Computed values

- NpLaO$_{4}$ [P4/mmm]: r2SCAN+U volume 13.8 Å³/atom